DFT results

r2SCAN run on Cs2LiTlF6 (Fm-3m) finished: mean Bader charge (Cs) = 0.92 e, mean Bader charge (Li) = 0.94 e, mean Bader charge (Tl) = 1.88 e, mean Bader charge (F) = -0.78 e
r2SCAN run on CrFe5Ni6 (C2/m) finished: mean Bader charge (Cr) = 0.74 e, mean Bader charge (Fe) = 0.30 e, mean Bader charge (Ni) = -0.38 e
r2SCAN run on rhombohedral RbSn2(AsO4)3 (R-3c, #167) finished: mean Bader charge (Rb) = 0.90 e, mean Bader charge (Sn) = 2.75 e, mean Bader charge (As) = 2.92 e, mean Bader charge (O) = -1.26 e
r2SCAN run on orthorhombic Ba2Ag3Zn (Fmmm, #69) finished: mean Bader charge (Ba) = 1.24 e, mean Bader charge (Ag) = -0.72 e, mean Bader charge (Zn) = -0.32 e
r2SCAN run on tetragonal Ta2GaSb3 (P-4m2, #115) finished: mean Bader charge (Ta) = 0.96 e, mean Bader charge (Ga) = -0.17 e, mean Bader charge (Sb) = -0.59 e
r2SCAN run on tetragonal VWPt14 (P4/mmm, #123) finished: mean Bader charge (V) = 1.44 e, mean Bader charge (W) = 1.48 e, mean Bader charge (Pt) = -0.21 e
r2SCAN run on Lu2Fe12P7 (P-6) finished: mean Bader charge (Lu) = 1.66 e, mean Bader charge (Fe) = 0.34 e, mean Bader charge (P) = -1.06 e
r2SCAN run on tetragonal Sr2AgAu7 (P-4m2, #115) finished: mean Bader charge (Sr) = 1.49 e, mean Bader charge (Ag) = 0.14 e, mean Bader charge (Au) = -0.44 e
r2SCAN run on ScMg4Zr (Pmmm) finished: mean Bader charge (Sc) = -0.26 e, mean Bader charge (Zr) = -2.79 e
r2SCAN run on orthorhombic Sr2Mg5In5 (Pmmm, #47) finished: mean Bader charge (Sr) = 1.34 e, mean Bader charge (Mg) = 1.18 e, mean Bader charge (In) = -1.72 e
r2SCAN run on monoclinic Sr3Au3Ga8 (C2/m, #12) finished: mean Bader charge (Sr) = 1.36 e, mean Bader charge (Au) = -1.15 e, mean Bader charge (Ga) = -0.08 e
r²SCAN+rVV10 run on orthorhombic SrCaZnBi2 (Cmc21, #36) finished: mean Bader charge (Sr) = 1.41 e, mean Bader charge (Ca) = 1.36 e, mean Bader charge (Zn) = 0.09 e, mean Bader charge (Bi) = -1.43 e
r2SCAN run on monoclinic Ca4PtBi (C2/c, #15) finished: mean Bader charge (Ca) = 1.24 e, mean Bader charge (Pt) = -2.69 e, mean Bader charge (Bi) = -2.28 e
r²SCAN+rVV10 run on triclinic C16H14O4S (P-1, #2) finished: mean Bader charge (C) = 0.19 e, mean Bader charge (H) = 0.10 e, mean Bader charge (O) = -1.20 e, mean Bader charge (S) = 0.32 e
r2SCAN run on TiPd8Sb2 (Immm) finished: mean Bader charge (Ti) = 1.59 e, mean Bader charge (Pd) = -0.34 e, mean Bader charge (Sb) = 0.57 e
r²SCAN+U run on quadruple perovskite PrCu3Mn4O12 finished: mean Bader charge (Pr) = 2.22 e, mean Bader charge (Cu) = 1.23 e, mean Bader charge (Mn) = 1.97 e, mean Bader charge (O) = -1.15 e